Task: estimate the SevenNet-l3i5 (machine-learned potential) result for tetragonal SrCaMoWO8 (space group I-4).
Answer: bulk modulus 66 GPa

Task: estimate the PET-MAD-S 1.6 (machine-learned potential) result for monoclinic Al6P4SbAs (space group Cm).
Answer: bulk modulus 70 GPa

Task: estimate the LDA result for zinc-blende SiGe.
Answer: bulk modulus 83 GPa

Task: estimate the PET-OMAD-S (machine-learned potential) result for monoclinic WMoP3As (space group Cm).
Answer: bulk modulus 174 GPa

Task: estimate the rigid-ion Morse (force field) result for rhombohedral MgZnSiGeO6 (space group R3).
Answer: bulk modulus 193 GPa

Task: estimate the PET-MAD-S 1.6 (machine-learned potential) result for tetragonal Al5PAs4 (space group I-4m2).
Answer: bulk modulus 70 GPa

Task: estimate the PBEsol result for rhombohedral InAlS3 (space group R3c).
Answer: bulk modulus 88 GPa

Task: estimate the SevenNet-l3i5+D3(BJ) (machine-learned potential) result for trigonal SnSi5C6 (space group P3m1).
Answer: bulk modulus 215 GPa

Task: estimate the MACE-MPA-0+D3(BJ) (machine-learned potential) result for monoclinic SnSiGeN4 (space group P21/m).
Answer: bulk modulus 169 GPa

Q: What does PET-OMAD-S+D3(BJ) (machine-learned potential) give for cubic AlIn3Sb4 (space group P-43m)?
A: The bulk modulus is 50 GPa.

Q: What does PBEsol give for trigonal AgInSe2 (space group P3m1)?
A: The bulk modulus is 51 GPa.
In the lab, AgInSe2 (chalcopyrite, I-42d) shows a bulk modulus of 42 GPa.

Q: What does PBE give for tetragonal LiPbN (space group P42/mmc)?
A: The bulk modulus is 59 GPa.

Q: What does r2SCAN+rVV10 give for SnGeO2 (space group P4mm)?
A: The bulk modulus is 52 GPa.

Q: What does SevenNet-l3i5 (machine-learned potential) give for monoclinic CoNiGeSi (space group P21)?
A: The bulk modulus is 178 GPa.

Task: estimate the EAM (force field) result for orthorhombic Ti2Mo5 (space group Fmmm).
Answer: bulk modulus 202 GPa

Q: What does PET-OMat-S (machine-learned potential) give for tetragonal Ru2GeSi (space group P4/mmm)?
A: The bulk modulus is 226 GPa.

Task: estimate the PBE result for cubic Ge7C (space group P-43m).
Answer: bulk modulus 74 GPa

Task: estimate the PET-OMat-S (machine-learned potential) result for Ru2Co3Rh (space group P3m1).
Answer: bulk modulus 203 GPa

Task: estimate the PET-OMAD-S (machine-learned potential) result for TaNbP2 (space group Pc).
Answer: bulk modulus 189 GPa

Task: estimate the PET-OMat-S (machine-learned potential) result for orthorhombic Ti2ZnSi (space group Pmmm).
Answer: bulk modulus 124 GPa

Task: estimate the r2SCAN result for rhombohedral InGaAl2O6 (space group R3).
Answer: bulk modulus 223 GPa

Task: estimate the PET-OMat-S (machine-learned potential) result for monoclinic VReSi4 (space group C2/m).
Answer: bulk modulus 208 GPa

Q: What does PBEsol give for trirutile-type MgBi2O6?
A: The bulk modulus is 134 GPa.

Q: What does PBE give for rock-salt YP (space group Fm-3m)?
A: The bulk modulus is 86 GPa.